DFT results

r²SCAN shifted to the HSE06 gap predicts that Ca₂CuWO₆ (No. 14) has a zero-frequency electronic refractive index of 2.14, an optical dielectric constant of 4.60, a n at 589 nm of 2.23, a Δn(λ → ∞) of 0.048, a birefringence value (Δn) at λ = 589 nm of 0.064 and an Abbe value of 16. r²SCAN+rVV10 predicts that Tl₃AgNp₂S₆ (No. 12) has a net magnetization of 0.00 μB/atom. r²SCAN+U+rVV10 predicts that NH₄Fe(SO₄)₂ (No. 146) has an average electron effective mass of 22.00 m_0. DFT-r2SCAN gives Y₄C₂SeS (No. 187) a valence-band hole effective mass within the ab plane of 0.50 m_0 and an effective hole mass along the crystallographic c axis of 0.45 m_0. DFT-r2SCAN predicts that Pt₇Zn₃ (No. 12) has a first-neighbor distance r(Pt–Zn) of 2.67 Å and a nearest-neighbour Pt–Pt distance of 2.72 Å. r²SCAN+rVV10 predicts that YIn3Br6 (P21/c) has an average Bader volume of Y of 14.7 Å³, an average Bader volume of In of 30.8 Å³ and an average Bader volume of Br of 38.6 Å³. r²SCAN with spin–orbit coupling predicts that ferroelectric RbH₂AsO₄ has an electronic band gap at the r2SCAN+SOC level of 4.84 eV. r²SCAN+rVV10 predicts that the 155Gd nuclear gamma resonance (NGR) spectrum of GdTe₂ (No. 129) has a Gd isomer shift relative to the SmPd₃ source of 0.67 mm/s, a Gd Mössbauer quadrupole coupling constant e²qQ of -2.13 mm/s, a zz component of the Gd electric-field-gradient tensor in its principal axis system of -4.84 ×10²¹ V/m² and a ηQ(Gd) of 0.01. r²SCAN shifted to the HSE06 gap gives Hf₂ON₂ (No. 1) an energy at which direct absorption first reaches 1 per micrometre of 3.64 eV, a theoretical absorption onset relative to the band gap of 0.53 eV, an energy at which direct absorption first reaches 10 per micrometre of 4.25 eV, an α_direct at λ = 589 nm of 0.00 per μm and a η_max of an ideal 0.5 μm thick solar cell (direct transitions only) of 1.1 %. DFT-r2SCAN predicts that Sc3Zn4Ge2 (P-62m) has a volume-normalized absorption cross section of a small nanosphere in water (400–700 nm) of 11 μm²/μm³ and a volume-normalized absorption cross section of a small nanosphere in water (700–1350 nm) of 3.9 μm²/μm³. DFT-r2SCAN gives AlTi₄Se₄S₄ (No. 216) a mean net atomic charge of Al from Bader analysis of 2.23 e, a mean net atomic charge of Ti from Bader analysis of 1.72 e, a mean net atomic charge of Se from Bader analysis of -1.23 e and a mean net atomic charge of S from Bader analysis of -1.05 e. r²SCAN+rVV10 gives Sr₆As₂PN (No. 14) a volume of 29.8 Å^3/atom. DFT-r2SCAN predicts that LaEuIr₂B₂N₂ (No. 99) has a 5d-projected electron count per La site in the occupied bands of 1.6, a mean energy of the filled lanthanum 5d states measured from the Fermi level of -3.41 eV, a 4f-projected electron count per La site in the occupied bands of 0.2, a mean energy of the filled lanthanum 4f states measured from the Fermi level of -2.52 eV, a 5d-projected electron count per Eu site in the occupied bands of 1.3 and a mean energy of the filled europium 5d states measured from the Fermi level of -3.38 eV. r²SCAN+rVV10 gives C12H24B2F8Na5NdO21 (R32) a mean net atomic charge of Na from Bader analysis of 0.90 e, a mean net atomic charge of Nd from Bader analysis of 2.34 e, a mean net atomic charge of H from Bader analysis of 0.35 e, a mean net atomic charge of B from Bader analysis of 2.52 e, a mean net atomic charge of C from Bader analysis of 1.10 e and a mean net atomic charge of O from Bader analysis of -1.26 e. DFT-r2SCAN predicts that SrRh₂Al₁₀ (No. 63) has an intensity reflection coefficient at 450 nm of 62 %, an intensity reflection coefficient at 550 nm of 63 %, an intensity reflection coefficient at 633 nm of 62 % and an intensity reflection coefficient at 650 nm of 62 %. DFT-r2SCAN predicts that Sc₃IrB₇ (No. 63) has a λ_dip (reflectance) of 700 nm and a reflectance at the dip minimum of 40 %. DFT-r2SCAN gives YScAu₂Ga₂ (No. 164) a L* value of 76, a CIELAB a* of -2, a CIE 1976 b* coordinate of 7 and a CIELAB chroma of 7. DFT-r2SCAN predicts that MgWPd₆ (No. 123) has a L* value of 83, a CIELAB a* of 0.00, a CIE 1976 b* coordinate of -1 and a CIELAB chroma of 1. DFT-r2SCAN predicts that HfTiSn (P-62m) has an average Bader volume of Hf of 18.3 Å³, an average Bader volume of Ti of 13.4 Å³ and an average Bader volume of Sn of 29.5 Å³. DFT-r2SCAN gives RhAg₂Zn₅ (No. 139) an intensity reflection coefficient at 450 nm of 51 %, an intensity reflection coefficient at 550 nm of 54 %, an intensity reflection coefficient at 633 nm of 66 % and an intensity reflection coefficient at 650 nm of 67 %. DFT-r2SCAN gives MnPt2Cu (P4/mmm) a Mn 3d PDOS at EF (states/eV/Mn atom) of 0.23, a Pt 5d PDOS at EF (states/eV/Pt atom) of 0.32 and a Cu 3d PDOS at EF (states/eV/Cu atom) of 0.12. DFT-r2SCAN gives Pd7InBi2Te2 (I4/mmm) an interband contribution to ε2 at 0.5 eV of 66, an interband contribution to ε2 at 0.75 eV of 52, an interband contribution to ε2 at 1 eV of 53, an interband contribution to ε2 at 1.25 eV of 39, an interband contribution to ε2 at 1.5 eV of 26 and an interband contribution to ε2 at 2 eV of 15. r²SCAN+U gives V₃F₁₀ (No. 51) a DOS at EF of 0.26 per eV per atom. DFT-r2SCAN predicts that LaCu₂Zn₁₀ (No. 69) has a volume-normalized absorption cross section of a small nanosphere in water (400–700 nm) of 12 μm²/μm³ and a volume-normalized absorption cross section of a small nanosphere in water (700–1350 nm) of 3.6 μm²/μm³.